Simulation summary

PBE run on Ga3O3(PO4) (R3m) finished: density = 4.62 g/cm³, cohesive energy = 4.98 eV/atom; vs experimental value: density 4.807 g/cm³ (single crystal, 293 K, X-ray density, single-crystal XRD)
r²SCAN run on LiAuSn (P63/mmc) finished: density = 9.23 g/cm³, energy above competing phases = -5 meV/atom, cohesive energy = 3.18 eV/atom, states at Fermi level = 0.26 per eV per atom
r²SCAN run on MnCrVSe3 (Cc) finished: density = 5.73 g/cm³, cohesive energy = 4.02 eV/atom
r²SCAN run on AlSCl (P3m1) finished: electronic permittivity = 3.51
HSE06 run on Pb2PtI6 (P21/c) finished: calculated band gap = 2.59 eV
r²SCAN+U run on Li2MoTcO6 (R3) finished: volume = 10.0 Å³ per atom
r²SCAN run on Y2ZrGe2 (P4/mbm) (remark: the magnetic order is undecided) finished: largest atomic moment = 0.37 μB, magnetisation = 0.00 T, size of the spin polarisation at Fermi level = 0.0 %, lead of parallel spins over the best other order = -1.7 meV per magnetic atom
r²SCAN run on La2NiAu (P21/m) finished: magnetic moment = 0.00 μB per atom